With mBJ, we obtain for rhombohedral ScInO3 (R3c, No. 161) (remark: doubtful) a directional harmonic mean hole mass ⟨1/m_h*⟩⁻¹ of 2.977 m_0. Calculations on chalcopyrite cadmium silicon arsenide with mBJ yield a directional harmonic mean hole mass ⟨1/m_h*⟩⁻¹ of 0.234 m_0. Calculations on tetragonal Ba4CuAuAs2 (P4/mmm, No. 123) (superlattice with a 1 + 1 repeat) with AM05 yield a directional harmonic mean hole mass ⟨1/m_h*⟩⁻¹ of 0.189 m_0. Calculations on trigonal CsAlBiH (P3m1, No. 156) with r2SCAN (remark: doubtful) yield a directional harmonic mean hole mass ⟨1/m_h*⟩⁻¹ of 0.137 m_0. With mBJ, we obtain for orthorhombic IrGeP (Pmn21, No. 31) (remark: doubtful: the gap is so narrow that the bands may be inverted) a directional harmonic mean hole mass ⟨1/m_h*⟩⁻¹ of 0.183 m_0. With PBEsol, we obtain for trigonal ordered Na0.5Li0.5ScS2 (P3m1, No. 156) (superlattice with a 1 + 1 repeat) a directional harmonic mean hole mass ⟨1/m_h*⟩⁻¹ of 0.469 m_0 and a median optical transition energy E_med of 4.893 eV. Calculations on AgScS2 (I-42d) with r2SCAN (remark: doubtful) yield a directional harmonic mean hole mass ⟨1/m_h*⟩⁻¹ of 1.398 m_0. Calculations on monoclinic KZrO3 (C2/m, No. 12) with r2SCAN (remark: doubtful) yield a directional harmonic mean hole mass ⟨1/m_h*⟩⁻¹ of 3.077 m_0. With r2SCAN, we obtain for tetragonal ordered Ba0.5Sr0.5CdBiH (P4mm, No. 99) (superlattice with a 1 + 1 repeat) a directional harmonic mean hole mass ⟨1/m_h*⟩⁻¹ of 0.686 m_0 and a median optical transition energy E_med of 3.069 eV. Calculations on K2AlInSb2 (P2/m) (2 + 2 superlattice) with SG4 (remark: doubtful: the gap is so narrow that the bands may be inverted) yield a directional harmonic mean hole mass ⟨1/m_h*⟩⁻¹ of 0.433 m_0. With AM05, we obtain for monoclinic SrLiSbTe3 (P21/m, No. 11) (remark: doubtful) a directional harmonic mean hole mass ⟨1/m_h*⟩⁻¹ of 0.589 m_0. With r2SCAN, we obtain for triclinic YLuBi2O8 (P-1, No. 2) (superlattice with a 2 + 2 repeat) a directional harmonic mean hole mass ⟨1/m_h*⟩⁻¹ of 3.227 m_0.